Calculated properties

| formula | symmetry | case | functional | remark | result |
|---|---|---|---|---|---|
| BCT-zinc oxide | - | neutral interstitial Li (Li_i), 32-atom cell, chemical potentials of the pure elements | MACE-MPA-0 (machine-learned potential) | - | formation energy -0.59 eV |
| hexagonal ordered Ti2In0.5Al0.5C | P-6m2, no. 187 | neutral antisite Al on the Ti sublattice (AlTi) (site 1 of 2), 32 atoms per supercell | GGA-PBE | - | density of states within about 0.4 eV of the Fermi level 0.396 states/eV per atom |
| monoclinic NiPtAs4 | P21/c, no. 14 | Sn substituting for As (SnAs) (next to 1 As, 2 Ni and 1 Pt), site fraction 1/16 | AM05 | doubtful: it includes the strain energy of another functional's geometry | substitution energy 0.53 eV |
| trigonal ordered Hg0.5Zn0.5S | P3m1, no. 156 | (11-20) surface, 7.9 Å thick layer | HSE06@PBE | - | theoretical smallest direct gap 2.512 eV |